1. YIrPtSi₂ (P4/nmm, No. 129), (100) surface plane, t_film = 4.1 Å: r²SCAN surface formation energy 1.84 J m-2
2. RhPt₅ (Cmmm, No. 65), (100) surface plane, t_film = 5.8 Å: HSE06 (remark: doubtful: it includes the strain energy of another functional's geometry) surface formation energy 2.06 J m-2
3. Rh3BSn (I4/mcm), (100) surface, 5.7 Å film: r²SCAN+SOC (remark: doubtful: it includes the strain energy of another functional's geometry) surface formation energy 1.67 J m-2
4. Cd5SSeTe3 (R3m), (11-20) surface, 4.4 Å film: PET-OMat-S (machine-learned potential) surface formation energy 0.15 J m-2